Calculated properties

PW91 run on AlGaIn2O6 (space group P-6m2), +1.5% shear strain between [0001] and [11-20] (remark: doubtful) finished: orientationally averaged effective hole mass (harmonic average) = 1.797 m₀
DFT (PBE) run on zincblende AlP (space group F-43m), -0.8% biaxial strain in the (110) plane (remark: without LO-TO splitting) finished: highest optical phonon frequency at Γ = 434 cm^-1; vs experiment: unstrained AlP (sphalerite, F-43m): zone-centre TO phonon 439 cm⁻¹ (298 K)
PET-OMat-S (machine-learned potential) run on Cd3S2Se (space group P3m1), at 3 GPa finished: elastic modulus C44 = 13.10 GPa, isotropic Poisson ratio (VRH) = 0.387, polycrystalline P-wave velocity = 4.058 km s⁻¹, speed of sound (shear waves, polycrystal) = 1.742 km s⁻¹, Debye temperature ΘD from the average sound velocity = 197.9 K
DFT (r2SCAN) run on Mg2Au3Zn (space group R-3m) (remark: doubtful: it includes the strain energy of another functional's geometry) finished: heat of formation = -0.38 eV atom⁻¹
DFT (PBEsol) run on corundum-type Cr2O3, -0.5% biaxial strain in the (11-20) plane finished: largest local magnetic moment (spin contribution) = 2.516 Bohr magnetons, elastic strain energy = 0.581 meV atom⁻¹, mean in-plane stress σ∥ (positive = tensile) = -1.718 GPa; vs experiment: unstrained Cr2O3 (corundum, R-3c): ordered moment 2.8 μB (for Cr, neutron diffraction)
revTPSS run on Co2CaO4 (space group Pnma), +0.5% uniaxial strain along [100] finished: calculated band gap = 0.80 eV
rVV10 run on Re3WO12 (space group Pm), on the lattice of WMo3O12 finished: mean nearest-neighbour (NN) spacing = 1.830 Å, average distance from the Re site to its 5 nearest neighbors = 1.904 Å
MACE-MPA-0 (machine-learned potential) run on SnLiSr (space group P63/mmc) finished: V/N = 29.0 A^3/atom